DFT results

Within HSE06+D3, a sheet of Sr2TeBr2 (R-3m) (2 layers) is found to have a valence band maximum below the vacuum level of 6.41 eV.

Within PET-OMat-S (machine-learned potential), Pb4Sn4S4TeSe3 (Cm) is found to have a formation energy per atom of -0.46 eV atom⁻¹.

Within r²SCAN, a neutral O vacancy (next to 4 Li and 2 Np) in tetragonal Li$_4$NpO$_5$ (#87) (supercell of 30 atoms) is found to have a total spin magnetic moment of the cell of 5 μ_B and a largest local magnetic moment (spin contribution) of 1.909 μ_B.

Within r2SCAN+rVV10, CaH2PbO2Br2 (Cm) is found to have a calculated maximum gap around the Fermi energy of 3.641 eV and a calculated ε(lowest unoccupied) − ε(highest occupied) of 3.641 eV.

Sn at the Ti position in orthorhombic BaTiO$_3$ (substituted fraction x = 1/8) was studied in SCAN+rVV10, where its calculated maximum gap around the Fermi energy equals 2.816 eV and its calculated ε(lowest unoccupied) − ε(highest occupied) equals 2.816 eV. As measured, undoped BaTiO3 (P4mm) has a band gap of 3.23 eV.

Within DD-RSH-CAM, S substituting for O (site 1 of 3) in La2Si2O7 (C2/m) (1 in 21) is found to have a calculated maximum gap around the Fermi energy of 7.205 eV and a calculated ε(lowest unoccupied) − ε(highest occupied) of 7.205 eV.

Zn at the In position (site 6 of 6) in monoclinic In$_3$P$_2$Sb (#8) (substituted fraction x = 1/18) was studied in rMS-RPBEl, where its calculated ε(lowest unoccupied) − ε(highest occupied) equals 0.000 eV.

Zn at the Al position in B2 CoAl (#221) (substituted fraction x = 1/16) was studied in BEEF-vdW, where its electronic density of states near the Fermi level (within about 0.4 eV) equals 0.473 states/eV per atom.

Within N12, the (110) surface of Hf3RuZn2 (P4/mmm) (4.6 Å film) is found to have an electronic density of states near the Fermi level (within about 0.2 eV) of 1.492 states/eV per atom.

A sheet of ZrSn2S6 (P-31m) (3 layers) was studied in mTASK, where its valence band maximum below the vacuum level equals 7.25 eV.

Ca2CoCuO4 (Cmmm) was studied in SCAN+rVV10 (remark: doubtful: it includes the strain energy of another functional's geometry), where its E$_{mix}$ (ref. CaCuO$_2$ and CaCoO$_2$, both Cmmm) equals 12.35 meV/atom.

Within r²SCAN, the (110) surface of Zr3Ti2Ag (P4/mmm) (10.8 Å film) is found to have a surface energy per unit area of 1.66 J/m2.

hexagonal Ru$_4$Rh$_3$ (0001) (#176) (8.5 Å thick layer) was studied in LDA, where its work function φ equals 5.27 eV.

A neutral Pt vacancy in orthorhombic RhPtAl$_2$ (#65) (supercell of 32 atoms) was studied in r²SCAN, where its electronic density of states near the Fermi level (within about 0.4 eV) equals 0.301 states/eV per atom.

tetragonal ZrW$_4$Mo$_5$ (1 1 0) (#123) (4.5 Å thick layer) was studied in vdW-DF3-opt2, where its electronic density of states near the Fermi level (within about 0.2 eV) equals 1.058 states/eV per atom.

Within HSE, monoclinic MgRuO$_4$ (0 0 1) (#13) (10.1 Å thick layer) (remark: doubtful) is found to have a calculated band gap E$_g$ of 0.58 eV.